| crystal | space group | method | remark | magnetic moment per atom [μB/atom] |
|---|---|---|---|---|
| ThY15O24 | R-3, no. 148 | DFT (r2SCAN) | the magnetic order is undecided | 0.03 |